Simulation summary

amorphous phase of In-Ga-Zn-O with 3:1:1 cation stoichiometry, O atom (bonded to 2 In and 1 Ga; to 3 In and 1 Ga without the defect; 2.99 Å from the defect) at interstitial H (charge -1; as a hydroxyl; nearest metals Ga at 2.3 Å, In at 2.5 Å, In at 2.5 Å, In at 2.8 Å and Ga at 2.9 Å) by DFT-r2SCAN (remark: not checked against measurements; a learned potential made the glass; it may ionize in a larger cell; metals trap two of the electrons, and in HSE06 such forms are almost never as stable as charge +1; includes a lasting rearrangement of the glass; without the cell's charged background, about 0.2 eV higher per unit of positive charge; with the core hole its sign may differ) => ΔEB(O 1s, initial state) with respect to the pristine-film O average -0.08 eV, O 1s BE shift (initial state only, same atom, defective minus pristine) -0.11 eV
bare Co(0001), ordered monolayer of the carboxylic acid C12H24O2 (R-COOH → RCOO* + ½ H2, R = undecyl), 4.76 molecules per nm², 1 per cell by rev-vdW-DF2 => n(gauche) for the tail bonds 0 per cell, mean molecule–substrate bond count 2 per molecule, average O–Co bond length (molecule–surface) 1.98 Å
Ga2O3 with an amorphous structure, Ga atom (with a share of the trapped electrons; neighbours O at 1.94, 1.96, 2.00 and 2.28 Å; nearest metal Ga at 2.54 Å; 1.53 Å from the defect) at an O vacancy (charge 0; the missing O was bonded to 3 Ga; nearest metals Ga at 1.5 Å, Ga at 1.7 Å, Ga at 2.0 Å, Ga at 2.8 Å and Ga at 3.1 Å) by HSE06 ΔSCF on r²SCAN geometries (remark: not checked against measurements; a learned potential made the glass) => EB(Ga 2p) − ⟨EB(Ga 2p, defect-free film)⟩ -0.43 eV
gas-phase dissociative electron attachment e⁻ + GaHMeCl → GaMeCl⁻ + H by B2GP-PLYP-D3(BJ)//ωB97X-D3(BJ) (remark: not checked against measurements) => 0 K thermochemical threshold energy 1.41 eV